Q: What does r2SCAN give for the (100) surface of Pb2SeTe (space group Pmmn) (13.3 Å film) (remark: doubtful)?
A: The γ_surf is 0.26 J/m².

Q: What does r2SCAN give for a neutral In-on-Ag antisite in AgInGa2 (space group P4/mmm) (32-atom cell, from the pure elements)?
A: The formation enthalpy is 0.11 eV.